First-principles data

formula; symmetry; theory; average distance from Cl to its 2 nearest neighbors [Å]; average distance from I to its 2 nearest neighbors [Å]
monoclinic Pb2CdO2ICl; No. 8; r2SCAN+rVV10; 2.714; 3.089